DFT results

* amorphous In-Ga-O with In:Ga = 1:5, O atom (neighbours Ga at 1.85 Å (which has 4 O), Ga at 1.89 Å (3 O), Ga at 1.96 Å (6 O); 3.03 Å from the defect) at an O vacancy (charge +1; the missing O was bonded to 3 Ga; nearest metals Ga at 1.6 Å, Ga at 1.8 Å, Ga at 2.1 Å, Ga at 3.2 Å and Ga at 3.9 Å): LAK on r2SCAN geometries (remark: a learned potential made the glass; this form is never the stable one in HSE06) net s spin on the atom (in its PAW sphere) 0.005 electrons, net p spin on the atom (in its PAW sphere) 0.065 electrons
* amorphous In-Ga-Zn-O (In:Ga:Zn = 4:1:1), In atom (neighbours O at 2.12, 2.19, 2.20, 2.28, 2.30 and 2.31 Å; nearest metal Ga at 3.13 Å; 3.01 Å from the defect) at interstitial H (charge 0; as H on metal; nearest metals In at 2.2 Å, In at 2.6 Å, Ga at 2.6 Å, In at 2.7 Å and In at 3.0 Å): HSE06 on r2SCAN geometries (remark: a learned potential made the glass; the structure isn't a minimum in HSE06; this form is never the stable one in HSE06) net s spin on the atom (in its PAW sphere) -0.001 electrons, net p spin on the atom (in its PAW sphere) -0.001 electrons, net d spin on the atom (in its PAW sphere) 0.000 electrons
* amorphous In-Ga-Zn-O (In:Ga:Zn = 2:1:3), H atom (neighbours Zn at 1.70 Å (which has 3 O), In at 2.02 Å (4 O), In at 2.32 Å (5 O); nearest O at 2.72 and 2.92 Å) at an O vacancy holding one H (charge 0; as H on metal; the missing O was bonded to 2 In and 1 Zn; nearest metals Zn at 1.8 Å, In at 2.1 Å, In at 2.3 Å, In at 3.4 Å and Zn at 3.4 Å): DFT (r2SCAN) (remark: a learned potential made the glass; it may ionize in a larger cell; this form is never the stable one in HSE06) net s spin on the atom (in its PAW sphere) 0.024 electrons
* a-InGaZnO4 obtained at a quenching rate of 3 K ps⁻¹, In atom (neighbours O at 2.10, 2.17, 2.20, 2.20 and 2.48 Å; nearest metal Ga at 2.93 Å; 1.89 Å from the defect) at an O vacancy (charge +1; the missing O was bonded to 2 In and 1 Ga; nearest metals Ga at 1.7 Å, In at 1.9 Å, In at 2.4 Å, Zn at 3.2 Å and Zn at 3.3 Å): LAK on r2SCAN geometries (remark: a learned potential made the glass; this form is never the stable one in HSE06) net s spin on the atom (in its PAW sphere) 0.034 electrons, net p spin on the atom (in its PAW sphere) 0.049 electrons, net d spin on the atom (in its PAW sphere) 0.015 electrons
* amorphous Ga-Zn-O with Ga:Zn = 1:1, Zn atom (neighbours O at 1.96, 2.00, 2.01 and 2.01 Å; nearest metal Ga at 2.69 Å; 2.57 Å from the defect) at an O vacancy (charge +1; the missing O was bonded to 2 Ga and 1 Zn; nearest metals Ga at 1.7 Å, Ga at 1.9 Å, Zn at 2.6 Å, Zn at 2.8 Å and Ga at 3.3 Å): HSE06 on r2SCAN geometries (remark: a learned potential made the glass; it may ionize in a larger cell; this form is never the stable one in HSE06) net s spin on the atom (in its PAW sphere) 0.009 electrons, net p spin on the atom (in its PAW sphere) 0.007 electrons, net d spin on the atom (in its PAW sphere) 0.010 electrons
* Ga2O3 in the amorphous phase, Ga atom (neighbours O at 1.83, 1.86 and 1.91 Å; nearest metal Ga at 2.74 Å; 1.73 Å from the defect) with the most spin in its sphere at an O vacancy (charge +1; the missing O was bonded to 3 Ga; nearest metals Ga at 1.7 Å, Ga at 1.7 Å, Ga at 1.8 Å, Ga at 3.7 Å and Ga at 3.7 Å): HSE06 on r2SCAN geometries (remark: a learned potential made the glass; this form is never the stable one in HSE06) net s spin on the atom (in its PAW sphere) 0.078 electrons, net p spin on the atom (in its PAW sphere) 0.092 electrons, net d spin on the atom (in its PAW sphere) 0.017 electrons
* amorphous In-Ga-Zn-O (In:Ga:Zn = 1:3:6), Ga atom (neighbours O at 1.86, 1.93 and 1.94 Å; nearest metal Zn at 2.84 Å; 1.7 Å from the defect) with the most spin in its sphere at an O vacancy (charge +1; the missing O was bonded to 1 Ga and 3 Zn; nearest metals Ga at 1.7 Å, Zn at 2.1 Å, Zn at 2.4 Å, Zn at 2.7 Å and Zn at 3.3 Å): LAK on r2SCAN geometries (remark: a learned potential made the glass; this form is never the stable one in HSE06) net s spin on the atom (in its PAW sphere) 0.145 electrons, net p spin on the atom (in its PAW sphere) 0.088 electrons, net d spin on the atom (in its PAW sphere) 0.003 electrons
* amorphous In-Ga-Zn-O (In:Ga:Zn = 1:3:2), Zn atom (neighbours O at 1.91, 1.99, 2.04 and 2.15 Å; H at 1.71 Å; nearest metal Ga at 2.98 Å; 1.71 Å from the defect) at interstitial H (charge 0; as H on metal; nearest metals Zn at 1.7 Å, Zn at 1.9 Å, Zn at 2.7 Å, In at 2.8 Å and Zn at 2.8 Å): HSE06 on r2SCAN geometries (remark: a learned potential made the glass; this form is never the stable one in HSE06) net s spin on the atom (in its PAW sphere) 0.000 electrons, net p spin on the atom (in its PAW sphere) 0.006 electrons, net d spin on the atom (in its PAW sphere) 0.067 electrons
* amorphous In-Ga-Zn-O (In:Ga:Zn = 1:2:1), Ga atom (neighbours O at 1.85, 1.91 and 1.93 Å; nearest metal Zn at 2.96 Å; 1.78 Å from the defect) with the most spin in its sphere at an O vacancy (charge +1; the missing O was bonded to 1 In and 2 Ga; nearest metals Ga at 1.8 Å, Ga at 2.3 Å, In at 3.3 Å, In at 3.3 Å and Ga at 3.5 Å): HSE06 on r2SCAN geometries (remark: a learned potential made the glass; this form is never the stable one in HSE06) net s spin on the atom (in its PAW sphere) 0.190 electrons, net p spin on the atom (in its PAW sphere) 0.136 electrons, net d spin on the atom (in its PAW sphere) 0.000 electrons
* amorphous In-Ga-Zn-O (In:Ga:Zn = 3:1:1), In atom (neighbours O at 2.04, 2.19, 2.20 and 2.26 Å; nearest metal Ga at 3.02 Å; 2.04 Å from the defect) at an O vacancy (charge +1; the missing O was bonded to 2 In and 1 Ga; nearest metals Ga at 1.8 Å, In at 2.0 Å, In at 2.9 Å, In at 3.3 Å and Zn at 3.3 Å): DFT (r2SCAN) (remark: a learned potential made the glass; this form is never the stable one in HSE06) net s spin on the atom (in its PAW sphere) 0.065 electrons, net p spin on the atom (in its PAW sphere) 0.044 electrons, net d spin on the atom (in its PAW sphere) 0.011 electrons
* amorphous In-Ga-Zn-O (In:Ga:Zn = 5:1:3), O atom (neighbours In at 2.16 Å (which has 4 O), In at 2.17 Å (5 O), In at 2.23 Å (6 O), In at 2.23 Å (6 O); 3.74 Å from the defect) at an O vacancy (charge +1; the missing O was bonded to 4 In; nearest metals In at 2.0 Å, In at 2.3 Å, In at 2.4 Å, In at 2.6 Å and In at 3.7 Å): LAK on r2SCAN geometries (remark: a learned potential made the glass; it may ionize in a larger cell; this form is never the stable one in HSE06) net s spin on the atom (in its PAW sphere) 0.004 electrons, net p spin on the atom (in its PAW sphere) 0.045 electrons
* amorphous Ga-Zn-O with Ga:Zn = 5:1, O atom (neighbours Ga at 1.86 Å (which has 4 O), Ga at 1.89 Å (3 O), Ga at 1.91 Å (5 O); 3.21 Å from the defect) at an O vacancy (charge +1; the missing O was bonded to 3 Ga; nearest metals Ga at 1.6 Å, Ga at 1.7 Å, Ga at 2.6 Å, Ga at 3.3 Å and Ga at 3.4 Å): DFT (r2SCAN) (remark: a learned potential made the glass; the structure isn't a minimum in HSE06; this form is never the stable one in HSE06) net s spin on the atom (in its PAW sphere) 0.002 electrons, net p spin on the atom (in its PAW sphere) 0.044 electrons
* amorphous In-Ga-Zn-O (In:Ga:Zn = 1:1:2), O atom (neighbours In at 2.11 Å (which has 4 O), Zn at 2.18 Å (4 O), Zn at 2.23 Å (5 O), In at 2.28 Å (5 O); 2.64 Å from the defect) at an O vacancy (charge +1; the missing O was bonded to 2 In and 1 Ga; nearest metals Ga at 1.8 Å, In at 2.2 Å, In at 2.2 Å, Ga at 3.3 Å and Ga at 3.5 Å): DFT (r2SCAN) (remark: a learned potential made the glass; it may ionize in a larger cell; this form is never the stable one in HSE06) net s spin on the atom (in its PAW sphere) 0.007 electrons, net p spin on the atom (in its PAW sphere) 0.048 electrons
* amorphous In2O3, O atom (neighbours In at 2.04 Å (which has 4 O), In at 2.22 Å (6 O), In at 2.29 Å (6 O), In at 2.42 Å (6 O); 3.42 Å from the defect) at an O vacancy (charge +1; the missing O was bonded to 4 In; nearest metals In at 2.0 Å, In at 2.2 Å, In at 2.3 Å, In at 2.7 Å and In at 3.4 Å): HSE06 on r2SCAN geometries (remark: a learned potential made the glass; it may ionize in a larger cell; this form is never the stable one in HSE06) net s spin on the atom (in its PAW sphere) 0.003 electrons, net p spin on the atom (in its PAW sphere) 0.033 electrons
* amorphous In-Ga-Zn-O (In:Ga:Zn = 2:1:2), Zn atom (neighbours O at 1.93, 1.98 and 1.98 Å; nearest metal Ga at 2.85 Å; 1.85 Å from the defect) with the most spin in its sphere at an O vacancy (charge +1; the missing O was bonded to 1 In, 1 Ga and 1 Zn; nearest metals Zn at 1.8 Å, In at 1.9 Å, Ga at 2.4 Å, Zn at 3.0 Å and In at 3.3 Å): DFT (r2SCAN) (remark: a learned potential made the glass; this form is never the stable one in HSE06) net s spin on the atom (in its PAW sphere) 0.061 electrons, net p spin on the atom (in its PAW sphere) 0.054 electrons, net d spin on the atom (in its PAW sphere) 0.000 electrons
* amorphous In-Ga-Zn oxide (In:Ga:Zn = 4:2:3), In atom (neighbours O at 2.10, 2.11, 2.13, 2.24 and 2.25 Å; nearest metal Zn at 3.06 Å; 2.46 Å from the defect) at an O vacancy (charge +1; the missing O was bonded to 1 In, 1 Ga and 1 Zn; nearest metals Ga at 1.9 Å, Zn at 2.4 Å, In at 2.5 Å, Zn at 2.9 Å and In at 3.5 Å): DFT (r2SCAN) (remark: a learned potential made the glass; it may ionize in a larger cell; this form is never the stable one in HSE06) net s spin on the atom (in its PAW sphere) 0.004 electrons, net p spin on the atom (in its PAW sphere) 0.002 electrons, net d spin on the atom (in its PAW sphere) 0.002 electrons